{"formula": "CoNi3Si8", "sg": "Cmmm, orthorhombic", "case": "ε_biax = +1% in the (001) plane", "xc": "DFT-PBEsol", "density of electronic states g(E) within roughly 0.4 eV on either side of the Fermi level [states/eV per atom]": 0.207, "total energy per atom referenced to zero strain [meV per atom]": 2.494, "direction-averaged in-plane stress σ_ip (positive for tension) [GPa]": 3.102}
{"formula": "NbMo3Se8", "sg": "Pmm2, orthorhombic", "xc": "DFT (LDA)", "remark": "doubtful", "density of electronic states g(E) within roughly 0.4 eV on either side of the Fermi level [states/eV per atom]": 0.275}
{"formula": "Ge3Sb4", "sg": "Fd-3m, cubic", "xc": "DFT-PBEsol", "density of electronic states g(E) within roughly 0.4 eV on either side of the Fermi level [states/eV per atom]": 0.686}
{"formula": "NbAl5", "sg": "P6322, hexagonal", "xc": "LAK", "remark": "doubtful", "density of electronic states g(E) within roughly 0.4 eV on either side of the Fermi level [states/eV per atom]": 0.460}